First-principles data

Ti4AgAl5 (space group P4/mmm) by DFT-r2SCAN -> second-order elastic constant C11 217 GPa, second-order elastic constant C12 52.5 GPa, second-order elastic constant C13 95.1 GPa, second-order elastic constant C33 158 GPa, second-order elastic constant C44 101 GPa, second-order elastic constant C66 47.9 GPa
ScTi2VO6 (space group P1) by r2SCAN+U -> second-order elastic constant C11 306 GPa, second-order elastic constant C12 157 GPa, second-order elastic constant C13 133 GPa, second-order elastic constant C22 327 GPa, second-order elastic constant C23 131 GPa, second-order elastic constant C33 264 GPa